Calculated properties

SrCd3O4 in Pm-3m, no. 221, fixed Cd3HgO4 cell | PET-MAD-S 1.6 (machine-learned potential) | lowest optical phonon at the zone centre (negative if imaginary): 98.60 cm⁻¹
Al4AsBi3 in Pmm2, no. 25 | PBEsol | lowest optical phonon at the zone centre (negative if imaginary): 36.52 cm⁻¹
Hf2V3Pt in R-3m, -0.75% uniaxial strain along [0001] | HSE06 | lowest optical phonon at the zone centre (negative if imaginary): 114.4 cm⁻¹
MgSnF6 in P312 | r²SCAN+D3(BJ) | lowest optical phonon at the zone centre (negative if imaginary): 133.8 cm⁻¹ | mean electronic relative permittivity: 2.120 | long-wavelength refractive index (mean over directions): 1.456 | birefringence (extraordinary less ordinary index): 0.007